- bare Cu(111) surface, O atom (bonded to Ru, and to 3 Cu of the surface; one of 3 alike) of intact adsorbed RuO4, coverage 1.14 per nm²: r²SCAN+rVV10 bonded O–Ru distance 1.91 angstrom, closest O–Cu contact distance to the surface 1.98 angstrom, maximum bond length r_max(O–Cu_surf) 2.21 angstrom, z − z(top heavy atom of the adsorbate-free surface) 1.4 angstrom
- amorphous InGaZnO4, Ga atom (bonded to 4 O; 2.82 Å from the defect) at an O vacancy (charge 0; the missing O was bonded to 1 In, 2 Ga and 1 Zn; nearest metals In at 1.6 Å, Zn at 2.0 Å, Ga at 2.3 Å, Ga at 2.5 Å and Ga at 2.8 Å): LAK on r²SCAN geometries (remark: such values missed their lab check; a learned potential made the glass) ⁷¹Ga quadrupole coupling C_Q (eQV_zz/h) 13.1 MHz
- LaAlO3 with the perovskite structure, (001) film at -2% biaxial strain, space group I4/mcm, pseudocubic axes a ≤ b: DFT-LDA (remark: the same calculation in PBEsol on the r2SCAN+rVV10 structure missed its lab check) electronic contribution to the permittivity along a 4.70, b-axis optical permittivity 4.70, optical dielectric constant along the c axis 4.88
- O vacancy near the interface of SiO2 on polar GaN surfaces, 4.4 Å into the amorphous SiO2 from interface 1, the Ga face, (0001), of GaN against SiO2, at a site bonded to 2 Si: HSE06 hybrid DFT (remark: one site in one model) net spin magnetic moment in charge state +1 1 μ_B, shortest Si–Si internuclear distance across the vacancy with defect charge q = +1 4.73 angstrom, peak single-atom spin from Hirshfeld population analysis, on Si, in the +1 charge state 0.61 μ_B
- interstitial H near the interface of Si3N4 on Si(001), 7.2 Å into the Si from interface 1, bonded to 2 Si at charge +1, bonded to 1 Si at charge -1: HSE06 hybrid DFT (remark: one site in one model; this method missed its lab check) (+1/-1) charge transition level above the Si VBM 0.81 eV, separation of the Si conduction-band bottom from the +1/-1 charge-state transition level, E_CBM − ε 0.32 eV, (+1/-1) charge transition level above the VBM of amorphous Si3N4 2.36 eV, energy from the +1/-1 transition level up to the amorphous Si3N4 CBM 2.08 eV
- Si(111):Br with one Br per top Si, etch step (*Si)3SiBr + HBr(g) → (*Si)2SiBr2 + *SiH (HBr breaking the Si-Si back bond), 1.15 nm² cell: rev-vdW-DF2//r²SCAN+rVV10 (remark: not checked against measurements) adsorption energy E_ads prior to reaction, with negative values for exothermic adsorption -0.17 eV, energy of the product relative to the separated reactants 2.33 eV
- a-In–Ga–Zn–O with cation ratio In:Ga:Zn = 1:3:6, In atom (bonded to 5 O; 3.33 Å from the defect) (the higher in shift of 2 such) at an O vacancy holding one H (charge -1; as H on metal; the missing O was bonded to 2 In, 1 Ga and 1 Zn; nearest metals In at 2.0 Å, Zn at 2.0 Å, Ga at 2.5 Å, In at 2.6 Å and Zn at 3.1 Å): r2SCAN meta-GGA (remark: not checked against measurements; a learned potential made the glass; the structure isn't a minimum in HSE06; metals trap two of the electrons, and in HSE06 such forms are almost never as stable as charge +1; includes a lasting rearrangement of the glass; without the cell's charged background, about 0.2 eV higher per unit of positive charge; with the core hole its sign may differ) initial-state In 1s core-level shift (CLS) from the mean In binding energy in the defect-free film -0.01 eV, In 1s binding energy shift in the initial-state approximation, relative to the same atom without the defect 0.04 eV
- amorphous In-Zn oxide (In:Zn = 1:1), O atom (bonded to 3 In and 1 Zn; 2.50 Å from the defect) at an O vacancy (charge +2; the missing O was bonded to 3 In; nearest metals In at 1.9 Å, In at 2.1 Å, In at 2.6 Å, Zn at 2.9 Å and Zn at 3.3 Å): LAK on r²SCAN geometries (remark: such values missed their lab check; a learned potential made the glass; the sign means little, as η is near 1) ¹⁷O C_Q 2.96 MHz